{"compound": "hydroxylated (101) face of α-cristobalite SiO2 with 4.9 OH nm⁻² present as single silanols", "system": "band of the C-C stretch of CH bonded to two C and Hf (mixed with the skeletal bend at HfH bonded to five C, N and O; the lower in wavenumber of 2 such; one mode per cell) at the reacting site after the step O-Hf(C5H5)(NMe2)2* → O-HfH(C5H5)(NMe2)* + MeN=CH2 (earlier: HfCp(NMe2)3 binds at O-H and loses NMe2 as HNMe2), 1.6 nm² surface cell", "method": "rev-vdW-DF2", "remark": "not checked against measurements; the product may have lower forms", "infrared intensity (per cell, field normal to the surface) [km/mol]": 0.3}
{"compound": "clean Si(111)-2×2 with adatoms", "system": "band of the bend of SiH bonded to four Si (2 modes per cell) at the reacting site after the step SiH4(g) → SiH3* + H* (at an adatom and the nearest rest atom (bare Si and bare Si)), 1.5 nm² cell", "method": "r²SCAN+rVV10", "remark": "not checked against measurements; this method's intensities are noisy on Si and Ge, and weak ones by twofold or more; the product may have lower forms", "infrared intensity (per cell, field normal to the surface) [km/mol]": 0.0}